{"compound": "LaMoO₃", "space_group": "Pnma", "method": "r²SCAN", "cell volume per atom [Å3/atom]": 13.2}
{"compound": "Zr3O2", "space_group": "R-3c", "method": "r²SCAN", "cell volume per atom [Å3/atom]": 14.4}
{"compound": "NaNiMn₁₂Fe₃W₆O₃₆", "space_group": "P1", "method": "r2SCAN+U", "cell volume per atom [Å3/atom]": 11.9}
{"compound": "Co₄Sn₅", "space_group": "P1̄", "method": "r²SCAN", "cell volume per atom [Å3/atom]": 24.7}